DFT results

- a shorted capacitor of polar (Pca21) Hf0.5Zr0.5O2 (111) between Ru(0001) electrodes, 6 cation planes thick, ordered alloy, hcp Ru strained to fit the film, abrupt single-domain model, polarization counted from cubic fluorite, with Hf in place of all the outermost cations at its top interface: RPBE on r²SCAN+rVV10 geometries (remark: not checked against measurements) shift in the average of the top and bottom electron barriers on switching the polarization from down to up -0.03 eV, energy difference between polarization states (up minus down) -0.01 J m-2